Computed values

the gas-phase dissociation Sn(iPr)(NMe2)2⁻ → Sn(NMe2)2 + iPr⁻ was studied in ωB97M-V//ωB97X-D3(BJ) (remark: not checked against measurements), where its energy change on dissociation at 0 K equals 2.97 eV.